First-principles data

| crystal | symmetry | method | shear modulus of elasticity [GPa] | Young's modulus [GPa] |
|---|---|---|---|---|
| Mn4Al11 | P-1 | GGA-PBEsol | 91 | 223 |
| Li2GeN2 | P21/c | r2SCAN meta-GGA | 47 | 120 |
| tetragonal Cu2 P1 Ti1 | I41/amd | r2SCAN meta-GGA | 74 | 194 |
| BaSrAl4O8 | P21 | r2SCAN meta-GGA | 46 | 116 |